At the PBE level, AlInGa2O6 (R3) shows a calculated density of 6.009 g cm⁻³, an average nearest-neighbor distance of 1.953 Å, a unit-cell parameter a of 5.143 Å, a lattice parameter c of 13.65 Å and an average of the 6 shortest interatomic distances from the Al site of 1.962 Å. At the PBEsol level, CdSnO2 (P4/mmm) shows a calculated density of 7.553 g cm⁻³, an average nearest-neighbor distance of 2.419 Å, a unit-cell parameter a of 3.458 Å, a lattice parameter c of 4.837 Å and an average of the 6 shortest interatomic distances from the Sn site of 2.436 Å. According to PBE, TiC (P6_3mc) has a calculated density of 4.446 g cm⁻³, an average nearest-neighbor distance of 2.038 Å, a unit-cell parameter a of 3.158 Å, a lattice parameter c of 15.54 Å and an average of the 4 shortest interatomic distances from the Ti site of 2.109 Å. Measurements on TiC (face-centred cubic, Fm-3m) find a density of 4.93 g/cm³ (298 K). According to PBE, MoWSb2 (P-3m1) has a calculated density of 9.993 g cm⁻³, an average nearest-neighbor distance of 2.732 Å, a unit-cell parameter a of 4.377 Å, a lattice parameter c of 5.241 Å and an average of the 8 shortest interatomic distances from the Mo site of 2.792 Å. According to PBEsol, BeCd2HgSe4 (Pmm2) has a calculated density of 6.212 g cm⁻³, an average nearest-neighbor distance of 2.438 Å, a unit-cell parameter a of 4.099 Å, a cell parameter along the b axis of 8.260 Å, a lattice parameter c of 5.924 Å and a mean radius of the first coordination shell around the selenium site of 2.491 Å. At the PBE level, HfIrSi2 (Pmn2_1) shows a calculated density of 11.51 g cm⁻³, an average nearest-neighbor distance of 2.550 Å, a unit-cell parameter a of 4.038 Å, a cell parameter along the b axis of 5.772 Å, a lattice parameter c of 5.284 Å and an average of the 15 shortest interatomic distances from the Hf site of 3.062 Å. At the PBE level, RuCu2Al (R-3m) shows a calculated density of 8.176 g cm⁻³, an average nearest-neighbor distance of 2.511 Å, a unit-cell parameter a of 4.196 Å, a lattice parameter c of 20.39 Å and an average of the 14 shortest interatomic distances from the Ru site of 2.743 Å. According to PBE, Mn2FeCo9 (P4/mmm) has a calculated density of 8.634 g cm⁻³, an average nearest-neighbor distance of 2.497 Å, a unit-cell parameter a of 3.545 Å, a lattice parameter c of 10.65 Å and an average of the 12 shortest interatomic distances from the Co site of 2.508 Å. According to PBE, Al2Ir (P4/mmm) has a calculated density of 7.899 g cm⁻³, an average nearest-neighbor distance of 2.564 Å, a unit-cell parameter a of 4.286 Å, a lattice parameter c of 2.817 Å and an average of the 10 shortest interatomic distances from the Ir site of 2.615 Å. According to PBE, Ru4Pt (P-3m1) has a calculated density of 14.06 g cm⁻³, an average nearest-neighbor distance of 2.654 Å, a unit-cell parameter a of 2.731 Å, a lattice parameter c of 21.91 Å and an average of the 12 shortest interatomic distances from the Pt site of 2.787 Å. At the PBE level, PdCoGeSi (Pmn2_1) shows a calculated density of 7.829 g cm⁻³, an average nearest-neighbor distance of 2.378 Å, a unit-cell parameter a of 3.307 Å, a cell parameter along the b axis of 5.583 Å, a lattice parameter c of 6.114 Å and an average of the 9 shortest interatomic distances from the Co site of 2.582 Å. According to LDA, Ag2Se (Pn-3m) has a calculated density of 5.822 g cm⁻³, an average nearest-neighbor distance of 2.390 Å, a unit-cell parameter a of 5.519 Å and an average of the 2 shortest interatomic distances from the Ag site of 2.390 Å. As measured, Ag2Se (orthorhombic, P212121) has a density of 8.2 g/cm³. At the rev-vdW-DF2 level, GeSi7C4 (P3m1) shows a calculated density of 3.379 g cm⁻³, an average nearest-neighbor distance of 1.977 Å, a unit-cell parameter a of 3.218 Å, a lattice parameter c of 17.38 Å and a mean radius of the first coordination shell around the germanium site of 2.328 Å. At the r2SCAN level, GeIn2S2Te2 (I-4m2) shows a calculated density of 5.540 g cm⁻³, an average nearest-neighbor distance of 2.769 Å, a unit-cell parameter a of 5.674 Å, a lattice parameter c of 11.57 Å and an average of the 6 shortest interatomic distances from the In site of 2.820 Å. According to PBEsol, MgCdZnO3 (P3m1) has a calculated density of 5.232 g cm⁻³, an average nearest-neighbor distance of 1.999 Å, a unit-cell parameter a of 3.318 Å, a lattice parameter c of 8.325 Å and an average of the 4 shortest interatomic distances from the O site of 2.054 Å. At the LDA level, Hf2ZrGeO8 (Pmm2) shows a calculated density of 8.600 g cm⁻³, an average nearest-neighbor distance of 1.995 Å, a unit-cell parameter a of 3.476 Å, a cell parameter along the b axis of 3.484 Å, a lattice parameter c of 10.35 Å and an average of the 4 shortest interatomic distances from the Ge site of 1.953 Å. According to PBE, HfPd4AuZn2 (R-3m) has a calculated density of 12.00 g cm⁻³, an average nearest-neighbor distance of 2.705 Å, a unit-cell parameter a of 4.491 Å, a lattice parameter c of 22.14 Å and an average of the 8 shortest interatomic distances from the Hf site of 2.720 Å. At the PBEsol level, ZrTi2NbSi8 (Amm2) shows a calculated density of 4.760 g cm⁻³, an average nearest-neighbor distance of 2.511 Å, a unit-cell parameter a of 7.182 Å, a cell parameter along the b axis of 3.555 Å, a lattice parameter c of 13.79 Å and an average of the 10 shortest interatomic distances from the Zr site of 2.748 Å. According to PBE, FeCo2Ni (P4/mmm) has a calculated density of 8.704 g cm⁻³, an average nearest-neighbor distance of 2.493 Å, a unit-cell parameter a of 3.525 Å, a lattice parameter c of 3.568 Å and an average of the 12 shortest interatomic distances from the Co site of 2.503 Å. According to PBE, zinc-blende GaP (F-43m) (+1.2% biaxial strain parallel to (001)) has a calculated density of 3.957 g cm⁻³, an average nearest-neighbor distance of 2.394 Å, a shortest P–X distance (X in the first shell) of 2.394 Å, a largest P–ligand distance in the first coordination shell of 2.394 Å and a strain perpendicular to the (001) plane of -1.009 %. When unstrained GaP (F-43m) is measured, the density is 4.133 g/cm³ (single crystal). According to PBEsol, Cs2SeBr6 (Fm-3m) (+1% biaxial strain parallel to (001)) has a calculated density of 4.452 g cm⁻³, an average nearest-neighbor distance of 2.844 Å, a shortest Br–X distance (X in the first shell) of 2.576 Å, a largest Br–ligand distance in the first coordination shell of 2.578 Å and a strain perpendicular to the (001) plane of -0.938 %. According to PBEsol, body-centered cubic Au has a calculated density of 19.17 g cm⁻³, an average nearest-neighbor distance of 2.809 Å, a unit-cell parameter a of 3.243 Å and an average of the 8 shortest interatomic distances from the Au site of 2.809 Å. Experimentally, Au (ccp, Fm-3m) has a density of 19.32 g/cm³ (293 K). At the PBE level, Ba2SnTiO6 (P4mm) shows a calculated density of 6.415 g cm⁻³, an average nearest-neighbor distance of 2.149 Å, a unit-cell parameter a of 5.760 Å, a lattice parameter c of 4.192 Å and a min. NN distance for Sn of 2.087 Å. According to PBE, TaNb2P3 (Immm) has a calculated density of 7.790 g cm⁻³, an average nearest-neighbor distance of 2.499 Å, a unit-cell parameter a of 3.588 Å, a cell parameter along the b axis of 5.056 Å, a lattice parameter c of 10.80 Å and an average of the 6 shortest interatomic distances from the P site of 2.539 Å. According to PBEsol, Sc2BiNiO6 (R3) has a calculated density of 6.473 g cm⁻³, an average nearest-neighbor distance of 2.027 Å, a unit-cell parameter a of 5.360 Å, a lattice parameter c of 14.03 Å and an average of the 6 shortest interatomic distances from the Ni site of 1.975 Å. According to PBE+D3(BJ), VSSe (P-3m1) has a calculated density of 4.979 g cm⁻³, an average nearest-neighbor distance of 2.389 Å, a unit-cell parameter a of 3.218 Å, a lattice parameter c of 12.05 Å and an average of the 6 shortest interatomic distances from the V site of 2.415 Å. According to PBEsol, ZrGeSi2O8 (Pm) has a calculated density of 5.106 g cm⁻³, an average nearest-neighbor distance of 1.840 Å, a unit-cell parameter a of 4.392 Å, a cell parameter along the b axis of 2.873 Å, a lattice parameter c of 8.970 Å and a conventional unit-cell parameter β of 90.02 degrees. According to r2SCAN, TaNb4P5 (Amm2) has a calculated density of 7.365 g cm⁻³, an average nearest-neighbor distance of 2.539 Å, a unit-cell parameter a of 3.321 Å, a cell parameter along the b axis of 3.329 Å, a lattice parameter c of 28.86 Å and an average of the 6 shortest interatomic distances from the P site of 2.541 Å. At the rVV10 level, SnTe (Pnma) shows a calculated density of 6.002 g cm⁻³, an average nearest-neighbor distance of 3.011 Å, a unit-cell parameter a of 12.58 Å, a cell parameter along the b axis of 4.561 Å, a lattice parameter c of 4.751 Å and an average of the 3 shortest interatomic distances from the Te site of 3.048 Å. Measurements on SnTe (rock salt, Fm-3m) find a density of 6.4 g/cm³ (300 K). According to PBEsol, SnC8Si (P1) (P1 order with 60% unlike pairs) has a calculated density of 4.927 g cm⁻³, an average nearest-neighbor distance of 1.640 Å, a unit-cell parameter a of 4.841 Å, a cell parameter along the b axis of 5.578 Å and a lattice parameter c of 6.632 Å. According to PBEsol, Ge5HfN8 (I-4) has a calculated density of 6.494 g cm⁻³, an average nearest-neighbor distance of 1.857 Å, a unit-cell parameter a of 6.956 Å, a lattice parameter c of 6.908 Å and an average of the 4 shortest interatomic distances from the Hf site of 1.998 Å. According to PBE, TaAl (P-6m2) has a calculated density of 9.983 g cm⁻³, an average nearest-neighbor distance of 2.871 Å, a unit-cell parameter a of 2.935 Å, a lattice parameter c of 4.636 Å and a min. NN distance for Al of 2.871 Å.